We ran r2SCAN meta-GGA on Sc₃Hf₂WOs₆ in P3̄m1 and found that its electrical resistivity due to phonon scattering at 300 K in the direction of highest conductivity, calculated with r²SCAN is 4.53 uOhm cm, its resistivity anisotropy ρ_max/ρ_min (r2SCAN) is 1.07, its phonon contribution to the resistivity at 77 K (Ziman formula, r2SCAN meta-GGA) is 0.72 uOhm cm, its temperature coefficient of the phonon-limited resistivity at 300 K in r2SCAN is 0.363 % per K, its electron mean free time in the Drude model at 300 K is 56.3 fs and its unscreened plasma frequency ωp from the r²SCAN functional is 4.33 eV.

When ScNbB₄ in P6/mmm is calculated with r2SCAN meta-GGA, the electrical resistivity due to phonon scattering at 300 K in the direction of highest conductivity, calculated with r²SCAN is 6.90 uOhm cm, the resistivity anisotropy ρ_max/ρ_min (r2SCAN) is 1.76, the phonon contribution to the resistivity at 77 K (Ziman formula, r2SCAN meta-GGA) is 0.35 uOhm cm, the temperature coefficient of the phonon-limited resistivity at 300 K in r2SCAN is 0.525 % per K, the r2SCAN Drude scattering time τ at 300 K is 30.9 fs and the unscreened plasma frequency ωp from the r²SCAN functional is 4.43 eV.

When LaNiGe₃ in I4mm is calculated with r2SCAN meta-GGA, the electrical resistivity due to phonon scattering at 300 K in the direction of highest conductivity, calculated with r²SCAN is 11.26 uOhm cm, the resistivity anisotropy ρ_max/ρ_min (r2SCAN) is 3.58, the phonon contribution to the resistivity at 77 K (Ziman formula, r2SCAN meta-GGA) is 2.44 uOhm cm, the temperature coefficient of the phonon-limited resistivity at 300 K in r2SCAN is 0.358 % per K, the r2SCAN Drude scattering time τ at 300 K is 15.7 fs and the unscreened plasma frequency ωp from the r²SCAN functional is 4.59 eV.

When Zr₂BeBN in P6₃/mmc is calculated with r2SCAN meta-GGA, the electrical resistivity due to phonon scattering at 300 K in the direction of highest conductivity, calculated with r²SCAN is 12.83 uOhm cm.

When BaCo₂Al₉ in P6/mmm is calculated with r2SCAN meta-GGA, the electrical resistivity due to phonon scattering at 300 K in the direction of highest conductivity, calculated with r²SCAN is 8.92 uOhm cm, the resistivity anisotropy ρ_max/ρ_min (r2SCAN) is 2.36, the phonon contribution to the resistivity at 77 K (Ziman formula, r2SCAN meta-GGA) is 1.70 uOhm cm, the temperature coefficient of the phonon-limited resistivity at 300 K in r2SCAN is 0.393 % per K, the r2SCAN Drude scattering time τ at 300 K is 34.0 fs and the unscreened plasma frequency ωp from the r²SCAN functional is 3.15 eV.

When PbRe4O12 in Im-3m is calculated with r2SCAN meta-GGA, the electrical resistivity due to phonon scattering at 300 K in the direction of highest conductivity, calculated with r²SCAN is 7.74 uOhm cm, the resistivity anisotropy ρ_max/ρ_min (r2SCAN) is 1.00, the phonon contribution to the resistivity at 77 K (Ziman formula, r2SCAN meta-GGA) is 0.62 uOhm cm, the temperature coefficient of the phonon-limited resistivity at 300 K in r2SCAN is 0.506 % per K, the electron mean free time in the Drude model at 300 K is 22.5 fs and the unscreened plasma frequency ωp from the r²SCAN functional is 5.30 eV.

When lanthanum disilicide in P6/mmm is calculated with r2SCAN meta-GGA, the electrical resistivity due to phonon scattering at 300 K in the direction of highest conductivity, calculated with r²SCAN is 25.17 uOhm cm, the resistivity anisotropy ρ_max/ρ_min (r2SCAN) is 2.57, the phonon contribution to the resistivity at 77 K (Ziman formula, r2SCAN meta-GGA) is 4.84 uOhm cm, the temperature coefficient of the phonon-limited resistivity at 300 K in r2SCAN is 0.374 % per K, the r2SCAN Drude scattering time τ at 300 K is 4.0 fs and the unscreened plasma frequency ωp from the r²SCAN functional is 6.19 eV.

We ran r2SCAN meta-GGA on Cu3Ti-type Cu₃Sn and found that its electrical resistivity due to phonon scattering at 300 K in the direction of highest conductivity, calculated with r²SCAN is 5.47 uOhm cm, its resistivity anisotropy ρ_max/ρ_min (r2SCAN) is 1.28, its phonon contribution to the resistivity at 77 K (Ziman formula, r2SCAN meta-GGA) is 1.16 uOhm cm, its temperature coefficient of the phonon-limited resistivity at 300 K in r2SCAN is 0.350 % per K, its r2SCAN Drude scattering time τ at 300 K is 14.1 fs and its unscreened plasma frequency ωp from the r²SCAN functional is 7.49 eV.